Simulation summary

CH3OH(ads) → CH2OH(ads) + H(ads) on Mo(321) at a (CH3)3CN precoverage of 3.0 nm⁻² (1.67 nm² cell) was studied in r²SCAN+rVV10//rev-vdW-DF2 (remark: the same calculation in rev-vdW-DF2 missed its lab check on clean surfaces' barriers; the layer has a lower arrangement that the search missed; the layer rearranges into a higher form than its reference, and a lower one may exist; the search may have missed a lower arrangement of the layer; any barrier to entering the layer is left out), where its apparent activation energy relative to the gas-phase reactant equals -0.13 eV.